[HSEsol] SiP, sheet, two layers, parallel, P over Si: ionization potential (IP) = 6.0 eV
[rVV10] Mg2Ga2S5, nanosheet, two layers, parallel, S over Ga: ionization potential (IP) = 5.7 eV
[r2SCAN+D3(BJ)] Ca2In2S5, nanosheet, two layers, parallel, S over S: ionization potential (IP) = 5.9 eV
[r2SCAN+D3(BJ)] CaMgSbI, sheet, two layers, turned 180°, I over I: ionization potential (IP) = 5.4 eV
[LDA] GeP (germanium phosphide), nanosheet, two layers, parallel, P over a deeper P: ionization potential (IP) = 5.3 eV
[EV93] SnHgSe2, sheet, two layers, parallel, Se over Se (remark: doubtful): ionization potential (IP) = 3.7 eV
[r2SCAN+D3(BJ)] BSe (boron monoselenide), nanosheet: ionization potential (IP) = 5.9 eV
[r2SCAN+rVV10] ordered Sn0.5Ge0.5Te, nanosheet, two layers, parallel, Sn over Te (remark: doubtful): ionization potential (IP) = 4.8 eV
[r2SCAN] SnZnS2, nanosheet (remark: doubtful): ionization potential (IP) = 4.2 eV
[r2SCAN+rVV10] SnAt2, sheet, two layers, turned 180°, At over Sn: ionization potential (IP) = 5.5 eV
[N12-SX] Sc2Se3 (scandium(III) selenide), nanosheet: ionization potential (IP) = 6.8 eV
[rev-vdW-DF2] WSTe, nanosheet, two layers, turned 180°, S over W (remark: doubtful): ionization potential (IP) = 3.4 eV
[HSE06] NpO2F2 (neptunyl(VI) fluoride), nanosheet: ionization potential (IP) = 9.6 eV
[HSE06+D3] GaTeSiAs, nanosheet, two layers, parallel, Te over Si (remark: doubtful): ionization potential (IP) = 5.8 eV
[HSE12s] ZnSnO3 (zinc metastannate), nanosheet (remark: doubtful): ionization potential (IP) = 6.4 eV
[HSE06] PbAt2, sheet, two layers, turned 180°, At over a deeper At: ionization potential (IP) = 6.3 eV